Simulation summary

formula & space group & case & functional & remark & hydrostatic strain-induced shift in formation energy for charge state q = 0 at ΔV/V = -1.5% [meV] & hydrostatic strain-induced shift in formation energy for charge state q = 0 at ΔV/V = +1.5% [meV] & formation energy relative to the unstrained crystal at -2% biaxial strain in the (001) plane, most stable orientation, defect charge 0 [meV] & formation energy relative to the unstrained crystal at +2% biaxial strain in the (001) plane, most stable orientation, defect charge 0 [meV] & strain-induced shift in formation energy for the lowest-energy defect orientation, uniaxial stress along [110], -1% strain, q = 0 [meV] & strain-induced shift in formation energy for the lowest-energy defect orientation, uniaxial stress along [110], +1% strain, q = 0 [meV] \\
\hline
calcium difluoride & Fm-3m, no. 225 & complex formed by a fluorine interstitial and a sodium atom occupying a calcium lattice site, charge-state-specific ground-state geometry & HSE06 & not checked against measurements & 104 & -105 & 175 & -224 & 19 & -34 \\